Simulation summary

In2TeS4 (I4/m), (121) facet / r²SCAN / surface energy: 0.33 J/m^2